{"formula": "InGaTe2", "sg": "P63mc", "xc": "r2SCAN+rVV10", "net spin moment [μ_B/atom]": 0.00}
{"formula": "Cd2PbS3", "sg": "P-3m1, No. 164", "xc": "r²SCAN", "net spin moment [μ_B/atom]": 0.00}
{"formula": "Cd3Sn2TeI6Br2", "sg": "P-3m1", "xc": "r2SCAN+rVV10", "net spin moment [μ_B/atom]": 0.00}
{"formula": "CCa2F2N2", "sg": "P-3m1, No. 164", "xc": "r2SCAN+rVV10", "net spin moment [μ_B/atom]": 0.00}
{"formula": "N4ZnZr6", "sg": "Cmcm, No. 63", "xc": "r²SCAN", "net spin moment [μ_B/atom]": 0.00}
{"formula": "ZnBeSi2N4", "sg": "I-4", "xc": "r²SCAN", "net spin moment [μ_B/atom]": 0.00}
{"formula": "BeGa3Ta2Zr3", "sg": "P63/mcm, No. 193", "xc": "PBEsol", "net spin moment [μ_B/atom]": 0.00}
{"formula": "CaIn2P2", "sg": "P-6m2", "xc": "HSE06+D3", "net spin moment [μ_B/atom]": 0.00}
{"formula": "Na2MoTe4O12", "sg": "C2/c", "xc": "r²SCAN", "net spin moment [μ_B/atom]": 0.00}
{"formula": "Ba8La6H32Se", "sg": "R-3", "xc": "r2SCAN+rVV10", "net spin moment [μ_B/atom]": 0.00}
{"formula": "AgHgTh4", "sg": "I422, No. 97", "xc": "r2SCAN+rVV10", "net spin moment [μ_B/atom]": 0.00}
{"formula": "Mo18S47Ta3Tc4", "sg": "P3, No. 143", "xc": "r2SCAN+rVV10", "remark": "the magnetic order is undecided", "net spin moment [μ_B/atom]": 0.04}
{"formula": "Mo6N2PtRu3", "sg": "R32, No. 155", "xc": "r²SCAN", "net spin moment [μ_B/atom]": 0.00}
{"formula": "Cu4LaY", "sg": "Immm, No. 71", "xc": "r²SCAN", "net spin moment [μ_B/atom]": 0.00}
{"formula": "GeLa3NiS7", "sg": "P1, No. 1", "xc": "r²SCAN", "net spin moment [μ_B/atom]": 0.00}
{"formula": "pilsenite (Bi4Te3)", "xc": "r2SCAN+D4", "net spin moment [μ_B/atom]": 0.00}
{"formula": "AcCo2Al9", "sg": "P6/mmm", "xc": "r²SCAN", "net spin moment [μ_B/atom]": 0.00}
{"formula": "NaNi2O4", "sg": "R-3m, No. 166", "xc": "r2SCAN+U", "net spin moment [μ_B/atom]": 0.00}
{"formula": "Pd7Bi8", "sg": "P-3m1", "xc": "r2SCAN+rVV10", "net spin moment [μ_B/atom]": 0.00}
{"formula": "Sr6Ru3O14", "sg": "P3", "xc": "r2SCAN+rVV10", "net spin moment [μ_B/atom]": 0.00}
{"formula": "La3Pt8Bi", "sg": "R3m", "xc": "r²SCAN", "net spin moment [μ_B/atom]": 0.00}
{"formula": "Ba3Hf2TaNbO12", "sg": "Cm", "xc": "HSE06", "net spin moment [μ_B/atom]": 0.00}
{"formula": "S3Sc4Sn", "sg": "Pnnm, No. 58", "xc": "r²SCAN", "net spin moment [μ_B/atom]": 0.00}
{"formula": "Cr3O20Sb3Sn4", "sg": "Cmm2, No. 35", "xc": "r²SCAN", "net spin moment [μ_B/atom]": 0.00}
{"formula": "Ta2C3", "sg": "R-3m", "xc": "r²SCAN", "net spin moment [μ_B/atom]": 0.00}
{"formula": "MoO14Ta2Ti2Zr", "sg": "P21/m, No. 11", "xc": "r2SCAN+rVV10", "net spin moment [μ_B/atom]": 0.00}
{"formula": "Ag3As4Li9", "sg": "I-42m, No. 121", "xc": "r2SCAN+rVV10", "net spin moment [μ_B/atom]": 0.00}
{"formula": "BCuHg2S4", "sg": "I-4, No. 82", "xc": "r²SCAN", "net spin moment [μ_B/atom]": 0.00}
{"formula": "AgCd3Te4", "sg": "I-42m", "xc": "r2SCAN+rVV10", "net spin moment [μ_B/atom]": 0.00}
{"formula": "As4C12F31IN12", "sg": "P1, No. 1", "xc": "HSE06+D3", "net spin moment [μ_B/atom]": 0.00}
{"formula": "Ge6O27Pr10", "sg": "P1, No. 1", "xc": "r²SCAN", "remark": "4f moments left out", "net spin moment [μ_B/atom]": 0.00}
{"formula": "κ-GeHf9Mo4", "xc": "r²SCAN", "net spin moment [μ_B/atom]": 0.00}